Computed values

B₂NP, 2D sheet, constrained to the B₂NAs lattice / DFT-PBEsol (remark: without LO-TO splitting) / highest-frequency Γ mode without LO–TO splitting: 1152 cm-1